Simulation summary

trigonal K₃NaP₂O₆F₂ (space group P3̄m1, no. 164), neutral V_F, 42-site supercell / DFT-HSE06 / calculated largest gap near E_F: 2.757 eV / calculated HOMO-LUMO gap: 2.757 eV / total spin magnetic moment of the cell: 1 Bohr magnetons / maximum local spin moment: 0.104 Bohr magnetons
monoclinic Se₂S (space group C2, no. 5), Te_S, 1-in-18 replacement / DSH / calculated largest gap near E_F: 2.265 eV / calculated HOMO-LUMO gap: 2.265 eV
tetragonal Al₄PAs₂Sb (space group I4̄2m, no. 121), Ga_Al, 1-in-16 replacement / DFT-HSE06 / calculated largest gap near E_F: 1.808 eV / calculated HOMO-LUMO gap: 1.808 eV
tetragonal indium(III) sulfide (space group I4₁/amd, no. 141) / vdW-DF3-opt2 / calculated largest gap near E_F: 0.820 eV / calculated HOMO-LUMO gap: 0.820 eV; vs measured: band gap = 2.0 eV (β, direct)